DFT results

With HSE06, we obtain for the (011) surface of wolframite-type GaTaO4 (P2/c) (ending in O over Ga, from the bulk band edges) a VBM depth below vacuum of 8.03 eV.

Calculations on the TiNb3S6 (10-10) surface (#182) (a half-occupied layer of Nb2S4 termination above TiNb2S4) with r2SCAN yield a local magnetic moment of the topmost Ti atoms of 0.09 Bohr magnetons.

Calculations on SrSI (#12) with r2SCAN+rVV10 yield a first-neighbor distance r(S–S) of 2.13 Å, a d_NN(Sr–S) of 3.00 Å and a d_NN(Sr–I) of 3.30 Å.

Calculations on an oxygen vacancy adjacent to an oxygen vacancy in ZnO with HSE06 (remark: shallow levels aren't counted) yield a lowest stable net charge of 0 e.